Calculated properties

Calculations on the (0001) surface plane of CHf2P (space group P6_3/mmc) with RPBE yield an E_ads(H) from RPBE of -1.22 eV, an E_ads(O) from RPBE of -2.75 eV and a RPBE adsorption energy difference E_ads(H) − E_ads(O) of 1.53 eV.